First-principles data

Within B3LYP-D4/C-PCM with 12 explicit outer waters, [MoO3(C6H5O)(OH)]²⁻(aq) (trigonal bipyramidal, singlet, ligand bound by 1 phenolic O; ligand, in any protonation state: phenolate) is found to have a number of H-bonds donated to outer-shell waters of 0.00.